Simulation summary

Task: estimate the AM05 result for Y2TaNbSe8 (space group C2) (remark: doubtful: it includes the strain energy of another functional's geometry).
Answer: ΔE_mix vs. C2/c YNbSe4 and C2/c YTaSe4 -0.174 meV atom⁻¹

Q: What does HSE06 give for RuPS(001) (space group P21/c, No. 14) (thickness t = 5.4 Å)?
A: The CBM depth below vacuum is 5.04 eV.